First-principles data

When cubic SrTiO3 (Pm-3m) doped with La on 3.7% of the Sr sites (6.2×10²⁰ cm⁻³) (neutral dopants on a regular lattice, r2SCAN cell of the dopant-free crystal, SOC off) is calculated with r²SCAN (remark: not checked against measurements; forms that distort the whole host were lower), the E_F − E_C (undoped host with the same number of electrons in jellium) is 0.112 eV. When cubic SrTiO3 (Pm-3m) with La on 6.25% of the Sr sites (1.0×10²¹ cm⁻³) (periodic array of neutral dopants, at the undoped r2SCAN lattice, no spin-orbit coupling) is calculated with HSE06 on r2SCAN geometries (remark: not checked against measurements; forms that distort the whole host were lower), the electron Fermi energy referenced to the conduction band edge is 0.177 eV. When I-doped In2O3 (Ia-3, 9.5×10²⁰ cm⁻³, 2.08% of O sites substituted) (neutral dopants on a regular lattice, r2SCAN cell of the dopant-free crystal, SOC off) is calculated with TASK on r2SCAN geometries (remark: not checked against measurements), the height of the Fermi level above the conduction band bottom for rigid-band doping of the pure crystal to the same free-electron density is 1.110 eV and the rigid-band DOS at E_F of the host at the same n-type carrier concentration is 1.6e+21 per eV per cm³. When Si-doped BP (F-43m, 3.12% of B sites substituted, 1.3×10²¹ cm⁻³) (neutral dopants on a regular lattice, r2SCAN cell of the dopant-free crystal, SOC off) is calculated with TASK on r2SCAN geometries (remark: not checked against measurements), the electron Fermi energy referenced to the conduction band edge is 0.312 eV. When cubic SrTiO3 (Pm-3m) doped with Nb on 3.7% of the Ti sites (6.2×10²⁰ cm⁻³) (neutral dopants on a regular lattice, r2SCAN cell of the dopant-free crystal, SOC off) is calculated with TASK on r2SCAN geometries (remark: not checked against measurements; forms that distort the whole host were lower), the height of the Fermi level above the conduction band bottom for rigid-band doping of the pure crystal to the same free-electron density is 0.102 eV and the rigid-band DOS at E_F of the host at the same n-type carrier concentration is 1e+22 per eV per cm³. We ran r²SCAN on tungsten-doped c-SrTiO3 (Pm-3m) (W on 12.5% of Ti sites, 2.1×10²¹ W atoms per cm³) (neutral dopants on a regular lattice, r2SCAN cell of the dopant-free crystal, SOC off) (remark: not checked against measurements) and found that its height of the Fermi level above the conduction band bottom for rigid-band doping of the pure crystal to the same free-electron density is 0.347 eV and its rigid-band DOS at E_F of the host at the same n-type carrier concentration is 1.7e+22 per eV per cm³. When Zn-site-doped InGaZnO4 (R3m, W/(W + Zn) = 6.25 at.%, N_W = 7.7×10²⁰ cm⁻³) (Ga and Zn each in their own layers, supercell of neutral dopants, lattice constants from undoped r2SCAN, 3m dopant site, SOC not included) is calculated with LAK on r2SCAN geometries (remark: not checked against measurements), the height of the Fermi level above the conduction band bottom for rigid-band doping of the pure crystal to the same free-electron density is 1.387 eV and the rigid-band DOS at E_F of the host at the same n-type carrier concentration is 2.2e+21 per eV per cm³. When AlAs (F-43m) with Te on 3.12% of the As sites (6.8×10²⁰ cm⁻³) (periodic array of neutral dopants, at the undoped r2SCAN lattice, no spin-orbit coupling) is calculated with TASK on r2SCAN geometries (remark: not checked against measurements), the electron Fermi energy referenced to the conduction band edge is 0.330 eV. When α-Ga2O3 (R-3c) doped with Si on 3.12% of the Ga sites (1.3×10²¹ cm⁻³) (neutral dopants on a regular lattice, r2SCAN cell of the dopant-free crystal, SOC off) is calculated with r²SCAN (remark: not checked against measurements), the electron Fermi energy referenced to the conduction band edge is 1.273 eV. When MgZnO2 (Pmc21) with In on 6.25% of the Mg sites (1.3×10²¹ cm⁻³) (ordered alloy, periodic array of neutral dopants, at the undoped r2SCAN lattice, no spin-orbit coupling) is calculated with LAK on r2SCAN geometries (remark: not checked against measurements), the E_F − E_C (undoped host with the same number of electrons in jellium) is 1.086 eV. We ran LAK on r2SCAN geometries on Ga_Mg-doped MgZnO2 (Pmc21) at 12.5% site fraction, 2.6×10²¹ Ga/cm³ (neutral dopants arranged periodically in an ordered alloy, fixed undoped r2SCAN cell, without spin-orbit interaction) (remark: not checked against measurements) and found that its height of the Fermi level above the conduction band bottom for rigid-band doping of the pure crystal to the same free-electron density is 1.553 eV and its rigid-band DOS at E_F of the host at the same n-type carrier concentration is 3.4e+21 per eV per cm³. When P6_3mc InN with a substitutional Te_N concentration of 4.5×10²⁰ cm⁻³ (1.39% of N sites) (neutral dopants on a regular lattice, r2SCAN cell of the dopant-free crystal, SOC off) is calculated with TASK on r2SCAN geometries (remark: not checked against measurements), the E_F − E_C (undoped host with the same number of electrons in jellium) is 1.181 eV. We ran LAK on r2SCAN geometries on Ge-doped BAs (F-43m, 6.25% of B sites substituted, 2.3×10²¹ cm⁻³) (neutral dopants on a regular lattice, r2SCAN cell of the dopant-free crystal, SOC off) (remark: not checked against measurements) and found that its E_F − E_C (undoped host with the same number of electrons in jellium) is 0.437 eV. When sulfur-doped c-BN (F-43m) (S on 1.56% of N sites, 1.3×10²¹ S atoms per cm³) (neutral dopants on a regular lattice, r2SCAN cell of the dopant-free crystal, SOC off) is calculated with LAK on r2SCAN geometries (remark: not checked against measurements), the height of the Fermi level above the conduction band bottom for rigid-band doping of the pure crystal to the same free-electron density is 0.467 eV and the rigid-band DOS at E_F of the host at the same n-type carrier concentration is 4.5e+21 per eV per cm³. When In-doped wurtzite CdS (P6₃mc) with 6.25% of the Cd sites replaced by In (1.2×10²¹ cm⁻³) (ordered neutral dopants, r2SCAN+rVV10 lattice parameters of the pristine host, spin-orbit coupling neglected) is calculated with r²SCAN (remark: not checked against measurements), the E_F − E_C (undoped host with the same number of electrons in jellium) is 1.357 eV. When In2O3:Se (Ia-3, 6.25% of In sites, [Se] = 1.9×10²¹ cm⁻³) (charge-neutral periodic doping, site bonded to 6 oxygen atoms, cell fixed to the undoped r2SCAN lattice, dopant site symmetry 1, no spin-orbit interaction) is calculated with HSE06 on r2SCAN geometries (remark: not checked against measurements; another form is close in energy, and other methods may prefer it), the height of the Fermi level above the conduction band bottom for rigid-band doping of the pure crystal to the same free-electron density is 1.708 eV and the rigid-band DOS at E_F of the host at the same n-type carrier concentration is 2.3e+21 per eV per cm³. We ran r²SCAN on heavily doped β-Ga2O3 (C2/m) in which Ti occupies 1.67% of the Ga positions (N_Ti = 6.3×10²⁰ cm⁻³) (neutral dopant in a periodic supercell, site coordinated by 6 O, undoped r2SCAN lattice parameters, without SOC) (remark: not checked against measurements; dopant states pin the Fermi level, so the carrier count is an estimate) and found that its electron Fermi energy referenced to the conduction band edge is 0.312 eV. When In-site-doped InN (P63mc, [C]/([C]+[In]) = 6.25%, N_C = 2.0×10²¹ cm⁻³) (periodic array of neutral dopants, undoped r2SCAN lattice, site symmetry m, no SOC) is calculated with LAK on r2SCAN geometries (remark: not checked against measurements; the host is distorted throughout the cell; the Fermi level is uncertain), the electron Fermi energy referenced to the conduction band edge is 1.737 eV. We ran r²SCAN on P6_3mc ZnO with a substitutional Sc_Zn concentration of 5.9×10²⁰ cm⁻³ (1.39% of Zn sites) (neutral dopants on a regular lattice, r2SCAN cell of the dopant-free crystal, SOC off) (remark: not checked against measurements) and found that its height of the Fermi level above the conduction band bottom for rigid-band doping of the pure crystal to the same free-electron density is 0.869 eV and its rigid-band DOS at E_F of the host at the same n-type carrier concentration is 1.4e+21 per eV per cm³. We ran TASK on r2SCAN geometries on cubic SrTiO3 (Pm-3m) with Nb on 6.25% of the Ti sites (1.0×10²¹ cm⁻³) (periodic array of neutral dopants, at the undoped r2SCAN lattice, no spin-orbit coupling) (remark: not checked against measurements; forms that distort the whole host were lower) and found that its E_F − E_C (undoped host with the same number of electrons in jellium) is 0.140 eV. We ran r²SCAN on Ti-doped InGaZnO4 (R3m, 25% of Zn sites substituted, 3.1×10²¹ cm⁻³) (crystalline, Ga and Zn in distinct layers, ordered neutral dopants, lattice constants fixed at pristine r2SCAN values, dopant site symmetry m, SOC neglected) (remark: not checked against measurements; another form is close in energy, and other methods may prefer it) and found that its height of the Fermi level above the conduction band bottom for rigid-band doping of the pure crystal to the same free-electron density is 1.979 eV and its rigid-band DOS at E_F of the host at the same n-type carrier concentration is 3.4e+21 per eV per cm³. We ran LAK on r2SCAN geometries on Br-substituted ZnSe (F-43m, 3.12% Br occupancy on the Se site, 6.9×10²⁰ cm⁻³) (neutral dopants on a regular lattice, r2SCAN cell of the dopant-free crystal, SOC off) (remark: not checked against measurements) and found that its height of the Fermi level above the conduction band bottom for rigid-band doping of the pure crystal to the same free-electron density is 1.073 eV and its rigid-band DOS at E_F of the host at the same n-type carrier concentration is 2.2e+21 per eV per cm³. When Pmc2₁ MgZnO2 with an Ga-for-Zn substitution level of 3.12% (6.6×10²⁰ cm⁻³) (neutral dopants arranged periodically in an ordered alloy, fixed undoped r2SCAN cell, without spin-orbit interaction) is calculated with LAK on r2SCAN geometries (remark: not checked against measurements), the E_F − E_C (undoped host with the same number of electrons in jellium) is 0.741 eV. We ran r²SCAN on anatase TiO2 (I41/amd) with a 6.25% W fraction on the Ti sublattice (1.8×10²¹ cm⁻³) (neutral dopants on a regular lattice, r2SCAN cell of the dopant-free crystal, SOC off) (remark: not checked against measurements) and found that its E_F − E_C (undoped host with the same number of electrons in jellium) is 0.620 eV. When I-doped ZnSe (F-43m, 6.25% of Se sites substituted, 1.4×10²¹ cm⁻³) (neutral dopants on a regular lattice, r2SCAN cell of the dopant-free crystal, SOC off) is calculated with LAK on r2SCAN geometries (remark: not checked against measurements; the sampled k-points may miss some valleys), the electron Fermi energy referenced to the conduction band edge is 1.192 eV. When Cl-substituted CdTe (F-43m, 1.56% Cl occupancy on the Te site, 2.3×10²⁰ cm⁻³) (ordered neutral dopants, r2SCAN+rVV10 lattice parameters of the pristine host, spin-orbit coupling neglected) is calculated with r²SCAN (remark: not checked against measurements), the electron Fermi energy referenced to the conduction band edge is 0.726 eV. When Fd-3m diamond doped to a level of 5.5×10²¹/cm³ by replacing 3.12% of its C with Bi (neutral dopants on a regular lattice, r2SCAN cell of the dopant-free crystal, SOC off) is calculated with HSE06 on r2SCAN geometries (remark: not checked against measurements; the band is ill-defined, so it's taken as rigid; dopant states pin the Fermi level, so the carrier count is an estimate), the electron Fermi energy referenced to the conduction band edge is 0.164 eV. We ran LAK on r2SCAN geometries on Ge-doped GaSb (F-43m, 6.25% of Ga sites substituted, 1.1×10²¹ cm⁻³) (ordered neutral dopants, r2SCAN+rVV10 lattice parameters of the pristine host, spin-orbit coupling neglected) (remark: not checked against measurements; the Fermi level is uncertain; the sampled k-points may miss some valleys) and found that its electron Fermi energy referenced to the conduction band edge is 0.596 eV. When I-doped ZnTe (F-43m, 6.25% of Te sites substituted, 1.1×10²¹ cm⁻³) (ordered neutral dopants, r2SCAN+rVV10 lattice parameters of the pristine host, spin-orbit coupling neglected) is calculated with LAK on r2SCAN geometries (remark: not checked against measurements; the sampled k-points may miss some valleys), the E_F − E_C (undoped host with the same number of electrons in jellium) is 0.570 eV. We ran HSE06 on r2SCAN geometries on wz-CdS (P6_3mc) with 2.78% Al substitution on the Cd sublattice, 5.5×10²⁰ cm⁻³ (ordered neutral dopants, r2SCAN+rVV10 lattice parameters of the pristine host, spin-orbit coupling neglected) (remark: not checked against measurements) and found that its height of the Fermi level above the conduction band bottom for rigid-band doping of the pure crystal to the same free-electron density is 0.954 eV and its rigid-band DOS at E_F of the host at the same n-type carrier concentration is 1.2e+21 per eV per cm³. We ran LAK on r2SCAN geometries on Al-substituted ZnSe (F-43m, 3.12% Al occupancy on the Zn site, 6.9×10²⁰ cm⁻³) (neutral dopants on a regular lattice, r2SCAN cell of the dopant-free crystal, SOC off) (remark: not checked against measurements; the sampled k-points may miss some valleys) and found that its electron Fermi energy referenced to the conduction band edge is 1.060 eV. When Te-doped BP (F-43m, 3.12% of P sites substituted, 1.3×10²¹ cm⁻³) (neutral dopants on a regular lattice, r2SCAN cell of the dopant-free crystal, SOC off) is calculated with r²SCAN (remark: not checked against measurements), the E_F − E_C (undoped host with the same number of electrons in jellium) is 0.305 eV.